- Ti4MoPd3 in P4/mmm: LDA (VWN) density of states within about 0.2 eV of the Fermi energy 1.219 states/eV per atom